DFT results

1. Ag₅Au (P4/mmm, tetragonal): DFT (PBEsol) phonon-limited basal-plane resistivity at 300 K 1.928 uOhm cm, c-axis electron-phonon resistivity at 300 K 2.274 uOhm cm, electron-phonon coupling strength λ 0.134, electronic mean free path at T = 300 K 45.42 nm
2. CuFr₅O₂Po (P4/mmm, tetragonal), +1% uniaxial strain along [110]: r2SCAN+rVV10 mean atomic volume 40 Å³ per atom
3. Na3LiTe2 (P-4m2): BEEF-vdW computed VBM–CBM gap 2.3 eV
4. In₂SrBaN₂ (Imma, orthorhombic): r2SCAN meta-GGA computed VBM–CBM gap 0.0 eV
5. Pd₂HfSr (P4/mmm, tetragonal): HSE06 hybrid DFT mean atomic volume 22 Å³ per atom
6. Sn₂Rh (I4/mcm, tetragonal), +2% biaxial strain in the (110) plane: r2SCAN meta-GGA unit-cell parameter a 6.449 Å, unit-cell parameter c 5.823 Å, volumetric mass density 9.339 g cm⁻³, avg. NN distance r_NN 2.810 Å, minimum first-shell distance around Rh 2.793 Å, longest Rh–neighbour distance in the first coordination sphere 2.912 Å [lab value: unstrained Sn2Rh (CoGe2 type): density 9.39 g/cm³ (low-temperature form); unstrained Sn2Rh (CuAl2 type (C16), I4/mcm): a = 6.398, c = 5.643 Å (high-temperature modification, X-ray diffraction)]
7. magnesium cyanamide (MgCN₂) (R3̄m, rhombohedral), +1.5% biaxial strain in the (0001) plane: HSE06 hybrid DFT computed lowest direct band-gap energy E_dir 5.773 eV, strain energy E_s 2.437 meV per atom, mean in-plane normal stress in the tension-positive convention 2.572 GPa
8. BaLiSb (P6₃/mmc, hexagonal): rMGGAC computed VBM–CBM gap 1.4 eV
9. La6FeRuBi2 (R3m): MS-B86bl (remark: doubtful) enthalpy of formation -0.5 eV atom⁻¹
10. RbCsHOF (Cm, monoclinic): SCAN0 computed lowest direct band-gap energy E_dir 6.091 eV
11. Zn₃MgCa₂ (R3̄m, rhombohedral): r2SCAN meta-GGA resistivity ρ at 300 K 21 uOhm cm
12. BaSbAsBi (Cm): DFT (PBEsol) enthalpy of formation -0.5 eV atom⁻¹